DFT results

We ran ωB97M-V/SMD//B3LYP-D4 with no outer waters on the aqueous conversion of [Pb(C6H5N3)(H2O)4]²⁺ (roughly square pyramidal, singlet, ligand bound by 1 ring N, protonated at ring N) to [Pb(C6H5N3)(H2O)3]²⁺ (seesaw, singlet, ligand bound by 1 ring N, protonated at ring N) (balanced by liquid water; ligand, in any protonation state: benzotriazole) (remark: not checked against measurements) and found that its ΔG⦵ at 25 °C is 0.7 kJ mol⁻¹.